crystal  space group  system  method  remark  result
Sr$_2$Mn$_2$OTe$_2$F$_2$  I4/mmm, #139  -0.5% uniaxial strain along [110]  HSE  without LO-TO splitting  highest-frequency Γ mode without LO–TO splitting 367 1/cm
Sr2K3TlO4  Cm  -  r2SCAN+D3(BJ)  -  m$_e$* 1.14 m_0